Simulation summary

crystal	symmetry	theory	result
LaTeCl	P4/nmm, tetragonal	DFT (PBE)	magnetic moment per atom 0.00 μ_B/atom
Cs$_2$LiFe(CN)$_6$	Fm-3m, cubic	r2SCAN+rVV10	volumetric mass density 2.83 g cm⁻³; energy above the lowest-energy combination of other phases 132 meV/atom; E$_{coh}$ 5.41 eV/atom